{"compound": "PtIrGeSi", "space_group": "P2_1/m, No. 11", "system": "-4.5% uniaxial strain along [010]", "method": "DFT (PBEsol)", "average volume per atom [Å³ per atom]": 14.9}
{"compound": "BaSrZr2O6", "space_group": "Cmcm", "system": "-1.6% biaxial strain in the (001) plane", "method": "r2SCAN meta-GGA", "electron effective mass m* [m₀]": 0.58}
{"compound": "argutite (GeO2)", "system": "+0.5% biaxial strain in the (001) plane", "method": "DFT (PBEsol)", "calculated band-gap energy [eV]": 1.52, "measured": "unstrained GeO2 (rutile, P42/mnm): optical gap = 5.35 eV (direct-allowed transition)"}
{"compound": "B1 CaSe", "method": "DFT (PBE)", "static k value": 12.6, "measured": "static permittivity = 7.8"}
{"compound": "Ni6FeCo", "space_group": "Fm-3m, No. 225", "method": "PET-OMat-S (machine-learned potential)", "minimum optical phonon frequency ω_min at the Γ point (imaginary modes negative) [1/cm]": 130.2}
{"compound": "TiMo2ReS8", "space_group": "Pmm2", "system": "+1% biaxial strain in the (010) plane", "method": "PBE+D3(BJ)", "density of states N(E) averaged over approximately E_F ± 0.4 eV [states/eV per atom]": 0.439, "strain energy per atom [meV/atom]": 2.368, "average in-plane stress (tensile positive) [GPa]": 2.289}
{"compound": "hexagonal Y2O2S", "space_group": "P-3m1, No. 164", "system": "+2% biaxial strain in the (11-20) plane, other dimensions held", "method": "DFT (PBEsol)", "electron effective mass m* [m₀]": 0.65}
{"compound": "TiO2(B)", "method": "HSEsol", "calculated band-gap energy [eV]": 4.27, "measured": "band gap = 3.0 eV (TiO2 (B), n-type)"}
{"compound": "T2-Al2MgC2", "space_group": "P-3m1, No. 164", "method": "GW (G0W0@PBEsol)", "calculated direct gap E_g,dir [eV]": 3.757}
{"compound": "Heusler MnRh2Sn", "space_group": "Fm-3m", "method": "r²SCAN+rVV10", "net spin moment [μ_B/atom]": 1.26, "measured": "saturation moment per atom = 0.775 μB (L21, spontaneous magnetisation at 4.2 or 5 K)"}
{"compound": "WNiSi", "space_group": "Amm2", "method": "r2SCAN meta-GGA", "calculated band-gap energy [eV]": 0.00}
{"compound": "MoNbTiSi6", "space_group": "P2, No. 3", "method": "MACE-MPA-0 (machine-learned potential)", "E_form [eV atom⁻¹]": -0.54}